Calculated properties

At the HSE06 hybrid DFT level, P on the Te site in Mg2Cd2S3Te (P3m1) (1 in every 4 substituted) shows a substitutional energy of 1.4 eV. According to DFT (PBEsol), Pt substituting for Cu in stannite Cu2HgGeS4 (I-42m) (1 in 8) has a substitutional energy of 1.5 eV. According to DFT (PBEsol), Cr on the Si site in wurtzite-stannite MgCu2SiS4 (1 in every 4 substituted) has a substitutional energy of 1.0 eV. According to r2SCAN meta-GGA, Te on the Ta site in 2H-TaSe2 (1 in every 8 substituted) (remark: doubtful: it includes the strain energy of another functional's geometry) has a substitutional energy of 4.1 eV.